PbTe, isolated sheet by hybrid DFT (HSE06) -> electron affinity (EA) 3.1 eV
W$_2$Se$_3$Te, isolated sheet, -2% biaxial strain in its plane by hybrid DFT (HSE06) (remark: doubtful) -> electron affinity (EA) 3.6 eV
Bi$_2$Se$_3$, isolated sheet by hybrid DFT (HSE06) -> electron affinity (EA) 4.9 eV
GeSnF$_2$I$_2$, isolated sheet by DFT (LDA) (remark: doubtful) -> electron affinity (EA) 4.7 eV
VS$_2$, isolated sheet, +1% biaxial strain in its plane by DFT-PBE -> electron affinity (EA) 5.9 eV
HfSSe, isolated sheet by rSCAN (remark: doubtful) -> electron affinity (EA) 5.0 eV
GeBiInTe$_4$, isolated sheet, +1% biaxial strain in its plane by PBE0 (remark: doubtful) -> electron affinity (EA) 4.2 eV
InSe, sheet by DFT-PBEsol -> electron affinity (EA) 3.7 eV
PtSSe, isolated sheet by MS2 (remark: doubtful) -> electron affinity (EA) 4.7 eV
HfSnS$_4$, isolated sheet by DFT-PBE -> electron affinity (EA) 6.2 eV
In$_3$Se$_2$S, isolated sheet by DFT-PBE (remark: doubtful) -> electron affinity (EA) 4.5 eV
GeSSe, sheet by DFT-PBEsol (remark: doubtful) -> electron affinity (EA) 5.9 eV
ScSbSe$_2$Te, isolated sheet by DFT (r2SCAN) (remark: doubtful) -> electron affinity (EA) 4.1 eV
SnGeSb$_4$Te$_8$, isolated sheet, +1.6% uniaxial strain in its plane, at right angles to a shortest lattice vector, other dimensions held by PBE+D3(BJ) (remark: doubtful) -> electron affinity (EA) 4.8 eV
HfZrTiSe$_6$, isolated sheet by hybrid DFT (HSE06) -> electron affinity (EA) 5.0 eV
PtAsF, sheet, +1.5% uniaxial strain in its plane, at right angles to a shortest lattice vector by DFT-PBEsol (remark: doubtful) -> electron affinity (EA) 4.2 eV
ZnSnO$_2$, isolated sheet by DFT-PBE (remark: doubtful) -> electron affinity (EA) 3.1 eV
GeSb$_2$Te$_4$, isolated sheet by PW91 -> electron affinity (EA) 4.2 eV
SnSe, isolated sheet, on the lattice of GeSe by DFT (LDA) -> electron affinity (EA) 3.4 eV
LiScCl4, sheet by DFT-PBE -> electron affinity (EA) 4.8 eV
BiSb$_3$Se$_3$Te$_3$, isolated sheet, +1% uniaxial strain in its plane, at right angles to a shortest lattice vector by PBE+D3(BJ) (remark: doubtful) -> electron affinity (EA) 4.8 eV
CdHgI$_4$, isolated sheet by DFT (LDA) -> electron affinity (EA) 4.8 eV
Cu$_2$WS$_4$, isolated sheet by DFT (r2SCAN) -> electron affinity (EA) 4.1 eV
WMoS4, sheet, +1.5% biaxial strain in its plane by rev-vdW-DF2 -> electron affinity (EA) 4.5 eV